DFT results

| Crystal | Symmetry | Case | Method | Remark | Result |
|---|---|---|---|---|---|
| initially clean α-Al$_{2}$O$_{3}$(0001) surface after adsorption of 0.7 HBr molecules per nm² | - | simulation cell with a 1.37 nm² cross-section parallel to the surface | r2SCAN+rVV10 | from a provisional projection | initial-state average ICOHP of the back bonds to Al left unbroken, for surface O that gains 1 added H neighbours -5.83 eV; final-state average ICOHP of the unbroken back bonds to Al of surface O atoms having 1 added H neighbours -4.02 eV |
| the gas-phase silylation Ga(CH3)3 + Si2H6 → Ga(SiH3)(CH3)2 + SiH3CH3 | - | - | r2SCAN-D4//ωB97X-D3(BJ) | not checked against measurements | Δ$_{r}$H(298 K) -21.6 kJ/mol |
| CH$_{2}$NH$_{2}$* decomposition to CHNH$_{2}$* + H* on the Si termination of C49-TiSi$_{2}$(021) in the a < c < b cell setting | - | - | optB88-vdW//rev-vdW-DF2 | not checked against measurements | reaction energy with each species adsorbed separately 0.51 eV |
| w-GaN with Be at 18.8% of the metal sites and charge-balancing vacancies at 6.25% of the N sites | - | zero stress, one Ga$_{39}$Be$_{9}$N$_{45}$ special quasirandom structure (SQS), single-domain | r2SCAN | the same calculation in r2SCAN+rVV10 missed its lab check | piezoelectric coefficient d$_{33}$ 2.9 pm/V; piezoelectric coefficient d$_{31}$ -1.6 pm/V; piezoelectric coefficient d$_{15}$ -2.8 pm/V; effective piezoelectric coefficient d33,f of a clamped film along c 2.06 pm/V |
| reaction H$_{2}$SO$_{4}$ + Ti(OH)$_{3}$(NHTi(OH)$_{3}$) → Ti(OH)$_{3}$(OS(O)$_{2}$(OH)) + Ti(OH)$_{3}$(NH$_{2}$) in aqueous solution | - | non-ionized species at 1 mol·L⁻¹ in pure water, solvent not modeled explicitly | PBE0-D3(BJ)/SMD//B3LYP-D4 | checked against only a few measurements | free energy of reaction ΔG$_{r}$ (T = 25 °C) -94.6 kJ/mol |
| gas-phase dissociative ionization e⁻ + AlMe(OEt) → AlMe + OEt⁺ (rearranged) + 2 e⁻ | - | - | B2GP-PLYP-D3(BJ)//ωB97X-D3(BJ) | not checked against measurements | minimum energy thermochemically required for the reaction at 0 K 9.70 eV |
| As$_{2}$Se$_{3}$ | C2/m, No. 12 | Al on the As site ($\mathrm{Al_{As}}$), 4i Wyckoff site, 6 Se neighbours, mean distance 2.68 Å | r2SCAN+rVV10 | - | Q$_{Bader}$(Al), q = 0 2.25 e |
| methanol adsorbed on clean Ni(111) | - | molecular adsorption, coverage 1.20 nm⁻² | RPBE | - | shortest interfacial O-Ni bond, adsorbate O to substrate Ni 2.30 Å |